Simulation summary

GeSc2SeTe2S (Imm2)
functional: PET-OMAD-S (machine-learned potential)
remark: doubtful: the cell and its end members may not have kept one structure
mixing enthalpy with respect to Imm2 GeSc₂SeTe₃ and Imm2 GeSc₂SeS₃: 39.97 meV/atom